DFT results

Formula & Space group & Case & Method & Remark & Result \\
\hline
BSb & F-43m & - & PBE & - & mean atomic volume 18.3 Å^3/atom \\
SiGe & P21/m & - & PBE & - & electron band mass 0.27 mₑ \\
MoNiSi & F-43m & at the lattice parameters of TaNiSi & revPBE & - & calculated band-gap energy 0.00 eV \\
Ti3Co3Ge2Si & P-62m & - & LAK & doubtful: it includes the strain energy of another functional's geometry & formation enthalpy -0.47 eV/atom \\
Sc3In2N5 & I4/mmm & (001) plane strained biaxially by +0.5% & PBE & - & strain energy Es 0.612 meV/atom; average in-plane stress (σxx + σyy)/2 (tensile > 0) 1.604 GPa \\
CdMnTe2 & R3m & -0.75% uniaxial strain along [11-20] & PBE & not the ground state & unit-cell edge length c 22.34 Å; volumetric mass density 5.159 g/cc; average nearest-neighbour interatomic distance 2.770 Å; minimum distance from Te to its nearest neighbors 2.729 Å; d_max from Te to its first coordination shell 2.863 Å; avg. transverse strain εT 0.260 % \\
LaAu2 & Imma & - & PBEsol & - & DOS near EF (about ±0.2 eV) 0.777 states/eV per atom \\
W2MoO9 & P4/mmm & - & PET-OMat-S (machine-learned potential) & - & mean atomic volume 14.2 Å^3/atom \\